DFT results

Calculations on [CuBr(H2O)3] dissolved in water (distorted tetrahedral, singlet) with B3LYP-D4/C-PCM with no outer waters yield a Cu-Br distance of 2.358 Å, a shortest copper–water bond length of 2.218 Å and a d_max(Cu–OH2) of 2.244 Å.